DFT results

According to DD-PBE0 on HSE06 geometries, the yttrium interstitial (Y_i) in c-Si (charge +1, spin 1, about C3v symmetry, nucleus: Si with 4 Si at 2.31 to 2.55 Å and 1 Y at 2.57 Å, 2.57 Å from the atom with the most spin, mean of 3 alike) (remark: the ground state is unsure; the isotropic part lacks core polarization) has an isotropic hyperfine constant a(²⁹Si) of -36.8 MHz and a ²⁹Si anisotropic HFCC A_aniso (A∥ = A_iso + 2A_aniso) of -1.31 MHz.
According to HSE06, the germanium–vacancy complex (GeSi–VO) in alpha-quartz SiO2 (P3_221) (charge +1, spin 1/2, about C1 symmetry, nucleus: Si with 4 O at 1.58 to 1.81 Å, part of the defect, 4.37 Å from the atom with the most spin) (remark: this charge is never the stable one; the isotropic part lacks core polarization) has an isotropic hyperfine constant a(²⁹Si) of 0.15 MHz and a ²⁹Si anisotropic HFCC A_aniso (A∥ = A_iso + 2A_aniso) of -0.26 MHz.